Within r2SCAN+rVV10, Ba2La3Se6 in No. 12 is found to have a Ba 5d projected DOS at the Fermi level (states/eV per Ba atom) of 0.47, a La 5d projected DOS at the Fermi level (states/eV per La atom) of 0.67, a La 4f projected DOS at the Fermi level (states/eV per La atom) of 0.078 and a Se 4p projected DOS at the Fermi level (states/eV per Se atom) of 0.039.

Within r2SCAN, Cs4AgAuF in No. 11 is found to have a heat of formation of -0.8 eV/atom.

LaSeF in No. 62 was studied in r2SCAN+rVV10, where its splitting of the top two valence bands equals 0.00 eV.

Within r2SCAN, ScNiCuSi2 in I-4m2 is found to have a reflectivity for light of wavelength 450 nm of 44 %, a reflectivity for light of wavelength 550 nm of 43 %, a reflectivity for light of wavelength 633 nm of 45 % and a reflectivity for light of wavelength 650 nm of 45 %.